DFT results

With r2SCAN on HSE06 geometries, we obtain for the (Ca_{Hf} + W_{Hf}) complex in baddeleyite-type HfO₂ (charge -2, spin 1, about C1 symmetry, nucleus: Hf with 7 O at 2.05 to 2.23 Å, 3.41 Å from the atom with the most spin) a site spin magnetisation (Voronoi-cell integration) of 0.004 electrons.